DFT results

crystal	space group	system	functional	result
NiAl	Pm-3m, No. 221	complex of substitutional Cu_Ni with off-centre O_Ni, CsCl-type, 108 sites, relaxed pair distance 2.06 Å, unrelaxed site spacing 2.86 Å, sharing 4 host nearest neighbours, 4 Al neighbours around O	r2SCAN	V_rel(pair) − ΣV_rel(isolated defects) 0.1 Å^3; largest displacement among the host lattice atoms 0.09 Å; Bader charge on Cu -1.13 e; minimum Cu-Al distance 2.39 Å; Cu off-site displacement 0.34 Å; Bader charge on O -1.74 e
Mo	Im-3m, No. 229	C_i-F_Mo defect pair (F off-center), 108-site supercell, C–F distance 2.51 Å, no shared host neighbors, C coordinated by 5 Mo and F by 5 Mo	r2SCAN	V_rel(pair) − ΣV_rel(isolated defects) -5.0 Å^3; largest displacement among the host lattice atoms 0.28 Å; Bader charge on C -1.29 e; minimum C-Mo distance 2.09 Å; Bader charge on F -0.79 e; minimum F-Mo distance 2.12 Å